DFT (r2SCAN) run on AuLiCl2 (space group P4_2/mcm) finished: calculated density = 4.43 g/cc, energy above the convex hull of competing phases = 90 meV/atom, cohesive energy of the solid = 3.01 eV per atom